1. inward diffusion of P at the Mo/Si-terminated tetragonal MoSi2(110) surface, 1.9 P atoms/nm², from its most stable site on the surface to that 2.15 to 4.3 Å deep: BEEF-vdW on rescaled rev-vdW-DF2 geometries (remark: not checked against measurements; a lower route may have been missed; the saddle leads to a state with a displaced host atom) zero-point-exclusive overall barrier height 7.08 eV
2. decomposition of adsorbed cyclic CH(O)CHCHCHCH to adsorbed cyclopentadienyl and adsorbed atomic oxygen on the (111) surface of copper: r2SCAN+rVV10//rev-vdW-DF2 (remark: not checked against measurements) reaction energy relative to isolated adsorbed species, without coadsorbate interactions -0.79 eV